{"compound": "FeNiP", "space_group": "Pm", "system": "(010)-plane biaxial strain: -1%", "method": "GGA-PBE", "volume [Å^3/atom]": 11.0}
{"compound": "ordered Ge0.5Si1.5C3", "space_group": "Cm", "method": "GGA-PBE", "density of states within about 0.2 eV of the Fermi energy [states/eV per atom]": 0.172}
{"compound": "Ag2ClF", "space_group": "P4/mmm", "method": "GGA-PBE", "lowest optical phonon frequency at Γ (imaginary shown as negative) [cm^-1]": -31.92, "direction-averaged optical dielectric constant": 4.628, "directionally averaged long-wavelength refractive index": 2.151, "ne − no": 0.067}
{"compound": "Pb2NbSnO6", "space_group": "P4/mmm", "method": "MACE-MPA-0 (machine-learned potential)", "volume [Å^3/atom]": 14.0}